Calculated properties

1. RuPdSi (P4/nmm): HSE12s (remark: doubtful: it relaxed to a cell whose proportions differ from the given one's by over 8%) calculated band gap 0.00 eV
2. In5PAs2Sb2 (C2/m): r2SCAN+SOC calculated band gap 0.00 eV
3. SrZrPb₂O₇ (C2): r2SCAN50 calculated band gap 4.85 eV
4. delafossite CuInO₂, ε_[0001] = +0.5%, uniaxial: evGW@r2SCAN calculated band gap 2.07 eV
5. ordered In₀.₂₅Al₀.₇₅Sb (Pmm2): HSE06 calculated band gap 1.52 eV
6. MgAuZn2Se4 (I-42m), +2.4% biaxial strain in the (001) plane: HISS calculated band gap 0.00 eV
7. YRu2Ga2C (P4/mmm), on the lattice of YFe2Ga2C: optB88-vdW+SOC calculated band gap 0.00 eV
8. Sr₂Li₂HfSe₅ (C2/m): PBEsol calculated band gap 0.50 eV
9. LiCuSc₂Se₄ (I4̄2m): optB88-vdW calculated band gap 1.52 eV
10. RuPdAlGa (Pmmm): HISS calculated band gap 0.00 eV
11. Mn₂Pt₃ (I4/mmm): LDA (remark: not the ground state; doubtful: it relaxed to a cell whose proportions differ from the given one's by over 8%) calculated band gap 0.00 eV
12. V₃Hg (Pm3̄n): r²SCAN calculated band gap 0.00 eV
13. monoclinic HfO₂ (P2₁/c): PBE0 calculated band gap 6.42 eV; vs measured: band gap 5.8 eV (monoclinic)
14. Ag₂CdI₄ (P4̄2m): DD-RSH-CAM calculated band gap 3.87 eV
15. Ag₄Au₂TaNbS₈ (P4̄m2), -1% equibiaxial strain in (001): PBEsol calculated band gap 1.19 eV
16. BiSbTe (C2/m), P = 1 GPa: HSE12 calculated band gap 0.00 eV
17. Bi₂TaNbO₈ (P2): HSE06 calculated band gap 3.48 eV
18. MnZn₂CoSe₄ (P4̄2m), ε_[001] = -0.75%, uniaxial: HSE06 calculated band gap 1.84 eV
19. ZrSn₂S₂Se₄ (P3m1), ε_[0001] = +2.4%, uniaxial: HSE06+D3(BJ) calculated band gap 1.07 eV
20. LaAgOSe (P4/nmm), [001] axis strained by +2%, remaining dimensions unchanged: HSE06 calculated band gap 2.12 eV
21. VTi₂SiC₄ (P3m1), ε_[112̄0] = -0.5%, uniaxial: HSE12s calculated band gap 0.00 eV
22. CdSb₂S₄ (C2/m): r2SCAN+rVV10 calculated band gap 1.44 eV
23. InBiO₄ (Cmmm), +1.5% equibiaxial strain in (001): HSE06 calculated band gap 0.90 eV
24. chalcopyrite CuInS₂: PBEsol (remark: doubtful: the gap is so narrow that the bands may be crossed or inverted) calculated band gap 0.02 eV; vs measured: band gap 1.5 eV (tetragonal, direct)